Task: estimate the a learned potential, on a structure that the potential relaxed and DFT didn't result for Hf2Nb3Be2Al2 (space group Pnma).
Answer: V$_{MLIP}$ (MLIP-relaxed geometry, not DFT-relaxed) 16.44 Å³ per atom, E$_{f}$ (MLIP energy and geometry, not DFT-relaxed) -0.178 eV/atom and ML-potential decomposition energy (negative if stable, structure relaxed by the potential and not by DFT) 126 meV per atom

Task: estimate the r2SCAN result for the (103) surface of LaMgGe (space group P4/nmm).
Answer: E$_{vac}$ − E$_{F}$ 2.7 eV

Q: What does r2SCAN+rVV10, against HSE06's band edges give for an interstitial H atom in MgPTe$_{3}$ (space group R$\bar{3}$, No. 148)?
A: The depth of the donor charge transition level from the CBM is 0.98 eV, the acceptor charge transition level referenced to the VBM is 0.81 eV, the depth ΔE of the deepest defect level from the closer of E$_{c}$ and E$_{v}$ is 0.81 eV and the formation energy of interstitial H⁺ with the Fermi level at the valence band maximum (H$_{2}$ gas reference) is 0.81 eV.

Q: What does r2SCAN+rVV10, against HSE06's band edges give for an As-on-Se substitution in GeO$_{6}$SSe (space group P2$_{1}$3, No. 198)?
A: The acceptor charge transition level referenced to the VBM is 2.44 eV and the depth ΔE of the deepest defect level from the closer of E$_{c}$ and E$_{v}$ is 2.34 eV.

Q: What does r2SCAN give for BaOSc$_{2}$ (space group Pm, No. 6)?
A: The G-modulus is 20 GPa and the tensile modulus is 49 GPa.

Task: estimate the r2SCAN+rVV10 result for NaLiCd2Al2F12 (space group P321).
Answer: mean atomic volume 12 Å³ per atom

Task: estimate the HSE06+D3 result for MgO$_{3}$Si ilmenite.
Answer: net spin moment 0.0 μ_B/atom

Q: What does r2SCAN give for PbHfO3 (space group Pbam)?
A: The separation between the STH level and the top of the valence band is 1.11 eV and the stabilisation energy of the self-trapped hole relative to the delocalised hole is 0.22 eV.

Task: estimate the r2SCAN result for NiP$_{8}$W (space group P$\bar{3}$1c, No. 163).
Answer: net spin moment 0.0 μ_B/atom

Task: estimate the PET-MAD, on structures that it relaxed and DFT didn't result for the (001) surface plane of BaCuGeN (space group P4/nmm, No. 129) (remark: on (001), with the saddle 0.04 eV below the gas).
Answer: MLIP activation barrier E$_{a}$ for NH$_{3}$ dissociation from the gas phase at MLIP-optimized geometries 0.00 eV

Task: estimate the RPBE result for the (201) surface plane of Ag$_{2}$CaEu$_{2}$ (space group P4/mbm, No. 127).
Answer: adsorption energy of intact N$_{2}$ (RPBE) -1.76 eV

Task: estimate the r2SCAN result for B$_{7}$F$_{12}$Hf$_{2}$N$_{7}$Rb$_{4}$ (space group P$\bar{3}$, No. 147).
Answer: net spin moment 0.0 μ_B/atom

Q: What does r2SCAN+U give for perovskite CdVO3 (space group Pnma) (element: O)?
A: The surface oxygen vacancy formation energy is 3.71 eV.

Q: What does r2SCAN+rVV10 give for a neutral O vacancy in tetragonal BaO2 (space group I4/mmm) (O-rich)?
A: The formation energy E$_{f}$ is 0.9 eV.

Q: What does r2SCAN give for Ge$_{3}$Y$_{4}$ (space group I$\bar{4}$3d, No. 220)?
A: The net spin moment is 0.0 μ_B/atom.

Task: estimate the r2SCAN result for the (001) surface plane of O$_{12}$Ti$_{5}$Zr (space group Cm, No. 8) (on: cation).
Answer: NH$_{3}$ adsorption energy (ΔE$_{ads}$) at a cationic metal or metalloid center -1.15 eV

Q: What does r2SCAN give for Al$_{2}$B$_{2}$ReW (space group Amm2, No. 38)?
A: The calculated band-gap energy is 0.0 eV.

Task: estimate the r2SCAN+U+rVV10 result for the (01$\bar{1}$2) surface plane of O$_{12}$P$_{3}$TiV (space group R$\bar{3}$, No. 148).
Answer: ionisation energy I at the semilocal level 9.31 eV and E$_{vac}$ − E$_{CBM}$ (semilocal DFT) 7.46 eV

Q: What does r2SCAN give for the (001) surface plane of CaO$_{6}$PrSbSr (space group P$\bar{1}$, No. 2)?
A: The specific surface energy is 1.1 J/m².

Task: estimate the HSE06 result for Al$_{2}$S$_{4}$Sn (space group Pnna, No. 52).
Answer: calculated E$_{g}$^dir 2.41 eV

Task: estimate the r2SCAN result for Cr$_{2}$F$_{7}$Sn (space group P2, No. 3).
Answer: density ρ 4.38 g/cc, energy relative to the most stable decomposition products 75 meV per atom, cohesive energy 4.41 eV/atom and total DOS at the Fermi energy 0.19 per eV per atom

Task: estimate the r2SCAN result for the (110) surface plane of GeHoPd$_{2}$ (space group Pnma, No. 62).
Answer: specific surface energy 1.3 J/m²

Q: What does PBEsol give for Zr3Os2Cd2 (space group I4/mmm)?
A: The density ρ is 11.08 g/cc, the energy relative to the most stable decomposition products is 25 meV per atom and the total DOS at the Fermi energy is 0.58 per eV per atom.

Q: What does r2SCAN give for AsLuNi (space group F$\bar{4}$3m, No. 216)?
A: The density ρ is 9.65 g/cc, the energy relative to the most stable decomposition products is 123 meV per atom and the cohesive energy is 4.94 eV/atom.